[DFT (r2SCAN)] Sr2MgAu4Si3 (space group P-4m2): elastic constant (C11) = 141 GPa, elastic constant (C12) = 45.0 GPa, elastic constant (C13) = 70.9 GPa, elastic constant (C33) = 127 GPa, elastic constant (C44) = 41.8 GPa, elastic constant (C66) = 29.8 GPa